Compound, System, Functional, Remark, "HOMO offset relative to the polar Pca2_1 film, with levels aligned at the anions [eV]", "Conduction band edge relative to that of the polar Pca21 film, with levels aligned at the anions [eV]"
"tetragonal Hf0.5Zr0.5O2 (P42/nmc) doped with nitrogen on 3.12% of the anion sites, charge-balanced by oxygen vacancies on 1.56% of the O sites", "clamped to the polar phase's (001) plane at -2% biaxial strain, in its own lowest orientation, one quasi-random Hf16Zr16O61N2 cell", HSE06 on r2SCAN+rVV10 geometries, not checked against measurements, 0.31, 0.65
"Sn-substituted Pca2₁ Hf0.5Zr0.5O2, 6.25% of cation sites", "clamped to the polar phase's (111) plane at 0% biaxial strain, in its own lowest orientation, one quasi-random Hf15Zr15Sn2O64 cell", HSE06 on r2SCAN+rVV10 geometries, not checked against measurements, 0.00, 0.00
yttrium-doped tetragonal ZrO2 (space group P42/nmc) with Y on 12.5% of its cation sites and compensating vacancies on 3.12% of its O sites, "clamped to the polar phase's (111) plane at 0% biaxial strain, in its own lowest orientation, one quasi-random Zr28Y4O62 cell", HSE06 on r2SCAN+rVV10 geometries, not checked against measurements; a more distorted form of the stress-free polar phase is lower, -0.07, 0.48
monoclinic (P21/c) ZrO2 with La on 6.25% of the cation sites and compensating vacancies on 1.56% of the O sites, "clamped to the polar phase's (111) plane at +2% biaxial strain, in its own lowest orientation, one quasi-random Zr30La2O63 cell", HSE06 on r2SCAN+rVV10 geometries, not checked against measurements, -0.10, -0.02
"Pca2₁ ZrO2 with 6.25% Lu on cation sites, compensated by vacancies on 1.56% of O sites", "clamped to the polar phase's (111) plane at -2% biaxial strain, in its own lowest orientation, one quasi-random Zr30Lu2O63 cell", HSE06 on r2SCAN+rVV10 geometries, not checked against measurements, 0.00, 0.00
tetragonal (P42/nmc) Hf0.5Zr0.5O2 with Ca on 6.25% of the cation sites and compensating vacancies on 3.12% of the O sites, "clamped to the polar phase's (001) plane at 0% biaxial strain, in its own lowest orientation, one quasi-random Hf15Zr15Ca2O62 cell", HSE06 on r2SCAN+rVV10 geometries, "not checked against measurements; the tetragonal cell is distorted, and is tetragonal only on average", -0.03, 0.50